PBEsol+D3(BJ) predicts that the monoclinic Cs$_{2}$Li$_{3}$Br$_{5}$(010) surface (space group C2/m, no. 12) (6.5 Å film) (remark: doubtful: it includes the strain energy of another functional's geometry) has a surface formation energy of 0.3 J/m^2. r2SCAN+rVV10 predicts that the (11-20) surface of Ga3BN3P (space group P3m1) (6.4 Å film) (remark: doubtful: it includes the strain energy of another functional's geometry) has a surface formation energy of 1.7 J/m^2. DFT-r2SCAN predicts that the tetragonal Ba$_{3}$CaMg$_{2}$(101) surface (space group P4/mmm, no. 123) (8.2 Å film) has a surface formation energy of 0.5 J/m^2. DFT-PBEsol gives the (100) surface of Sc2Co2Si (space group Immm) (5.6 Å film) a surface formation energy of 2.0 J/m^2. BEEF-vdW predicts that the (10-10) surface of Ti5Co (space group P63/mmc) (9.4 Å film) (remark: doubtful: it includes the strain energy of another functional's geometry) has a surface formation energy of 1.8 J/m^2. MACE-MPA-0 (machine-learned potential) predicts that the tetragonal WVO$_{4}$(110) surface (space group I4$_{1}$md, no. 109) (7.1 Å film) has a surface formation energy of 1.2 J/m^2. DFT-HSE06 predicts that the orthorhombic LaSc$_{2}$Ga$_{4}$(100) surface (space group Immm, no. 71) (8.1 Å film) (remark: doubtful: it includes the strain energy of another functional's geometry) has a surface formation energy of 1.4 J/m^2. DFT-PBEsol predicts that the tetragonal Ni$_{5}$Cu(101) surface (space group P4/mmm, no. 123) (4.8 Å film) has a surface formation energy of 2.6 J/m^2. HISS gives the (10-10) surface of Cd3S2Te (space group P63mc) (7.4 Å film) (remark: doubtful: it includes the strain energy of another functional's geometry) a surface formation energy of 0.3 J/m^2. PBEsol+D3(BJ) gives the (100) surface of Ag4Al3 (space group Immm) (7.6 Å film) (remark: doubtful: it includes the strain energy of another functional's geometry) a surface formation energy of 1.7 J/m^2. DFT-PBEsol gives the monoclinic Ti$_{3}$VC$_{2}$N$_{2}$(010) surface (space group Cm, no. 8) (5.9 Å film) a surface formation energy of 3.3 J/m^2. PET-OMat-S (machine-learned potential) predicts that the orthorhombic Ti$_{2}$Ga(001) surface (space group Cmcm, no. 63) (11.3 Å film) has a surface formation energy of 1.7 J/m^2. DFT-r2SCAN predicts that the rock-salt thorium(IV) carbide(001) surface (7.9 Å film) has a surface formation energy of 1.0 J/m^2. DFT-HSE06 predicts that the cubic LaYAg$_{2}$(110) surface (space group Fm-3m, no. 225) (7.8 Å film) (remark: doubtful: it includes the strain energy of another functional's geometry) has a surface formation energy of 0.9 J/m^2. DFT-PBEsol predicts that the yttrium hypocarbide electride(11-20) surface (8.9 Å film) has a surface formation energy of 1.4 J/m^2. DFT-r2SCAN gives the (11-20) surface of CdSn2As2 (space group R-3m) (6.1 Å film) a surface formation energy of 0.6 J/m^2. optB86b-vdW predicts that the (11-20) surface of CaZnSi (space group P63/mmc) (10.4 Å film) (remark: doubtful: it includes the strain energy of another functional's geometry) has a surface formation energy of 1.3 J/m^2. DFT-HSE06 predicts that the monoclinic Pt$_{2}$Pd$_{2}$Ni$_{5}$(001) surface (space group C2/m, no. 12) (11.0 Å film) (remark: doubtful: it includes the strain energy of another functional's geometry) has a surface formation energy of 1.5 J/m^2. PET-OMAD-S (machine-learned potential) predicts that the rhombohedral In$_{3}$Ga$_{2}$P$_{4}$Sb(11-20) surface (space group R3m, no. 160) (6.2 Å film) has a surface formation energy of 0.6 J/m^2. DFT-HSE06 predicts that the monoclinic PtNiSb$_{4}$(110) surface (space group P2/m, no. 10) (9.5 Å film) (remark: doubtful: it includes the strain energy of another functional's geometry) has a surface formation energy of 0.7 J/m^2. DFT-r2SCAN predicts that the monoclinic SrCuInSe$_{3}$(010) surface (space group P2$_{1}$/m, no. 11) (8.1 Å film) has a surface formation energy of 0.4 J/m^2. MACE-MPA-0 (machine-learned potential) gives the tetragonal BaPdGe$_{3}$(100) surface (space group I4mm, no. 107) (6.8 Å film) a surface formation energy of 0.6 J/m^2. DFT-PBEsol predicts that the cubic La$_{2}$InGa(110) surface (space group Fm-3m, no. 225) (10.8 Å film) has a surface formation energy of 0.9 J/m^2. DFT-PBEsol gives the (11-20) surface of Ti4Ru (space group R-3m) (8.8 Å film) a surface formation energy of 2.2 J/m^2.